Calculated properties

Formula & Case & Method & Remark & Energy of segregation from the same kind of site in bulk NiAl to the most stable site (negative if bound) [eV] \\
\hline
Σ9 (221) symmetric tilt grain boundary about the [1-10] axis in CsCl-type NiAl with P in place of Ni & areal solute density 1.35 atoms/nm² & GGA-PBEsol & not checked against measurements; a lower structure may exist & -1.58 \\